r2SCAN predicts that the (001) surface of WSi15C16 (space group Cm) (remark: may be polar) has a surface energy of 2.38 J/m2. r2SCAN predicts that the (0001) trigonal Cu1 Hf6 N4 surface (space group P-3m1, No. 164) has a surface energy of 1.99 J/m2. r2SCAN gives the (102) monoclinic ordered Sr1.5Ca0.5SiO4 surface (space group C2/c, No. 15) a surface energy of 1.10 J/m2. r2SCAN predicts that the (01-1) triclinic F40 Ge1 Mg7 Sb8 surface (space group P1, No. 1) has a surface energy of 0.40 J/m2. r2SCAN predicts that the (10-13) trigonal Mo4 Nb2 W3 surface (space group P-3m1, No. 164) has a surface energy of 3.10 J/m2. r2SCAN predicts that the (2-10) triclinic Bi17 In6 O36 Sc1 surface (space group P1, No. 1) has a surface energy of 0.37 J/m2. r2SCAN predicts that the (10-1) surface of Ca16HfGe15O48 (space group P-1) has a surface energy of 1.34 J/m2. r2SCAN predicts that the (11-1) face of monoclinic manganese metasilicate (MnSiO3) (space group C2/c, No. 15) has a surface energy of 1.16 J/m2.